Calculated properties

compound & system & method & Cu-O distance (new bond in the first product) [Å] & Cu-O Mayer bond order (new bond in the first product) & Hirshfeld charge on the Cu in the first product [e] \\
\hline
gas-phase oxygen transfer Cu(hfac) + N2O → CuO(hfac) + N2 & hfac: hexafluoroacetylacetonate & ωB97X-D3(BJ) & 1.75 & 1.18 & 0.63 \\